Simulation summary

indium monophosphide (F$\bar{4}$3m), intrinsic stacking fault (ISF) on (111), ε$_{zz}$ = −3% (z ∥ plane normal), enthalpy at the corresponding fixed σ$_{zz}$ by r²SCAN (remark: not checked against measurements) → fault energy 28.8 mJ/m²
a-In-Ga-O (cation ratio In:Ga = 1:5), In atom (with a share of the trapped electrons; neighbours O at 2.19, 2.24, 2.25 and 2.55 Å; nearest metal Ga at 2.64 Å; 3.01 Å from the defect) at interstitial H (charge -1; as a hydroxyl; nearest metals Ga at 2.5 Å, In at 2.5 Å, Ga at 2.5 Å, Ga at 2.8 Å and In at 2.9 Å) by HSE06 ΔSCF on r2SCAN geometries (remark: not checked against measurements; a learned potential made the glass; metals trap two of the electrons, and in HSE06 such forms are almost never as stable as charge +1; without the cell's charged background, about 0.2 eV higher per unit of positive charge) → core-level In 3d binding-energy shift (relative to its element's mean in the defect-free film) -0.51 eV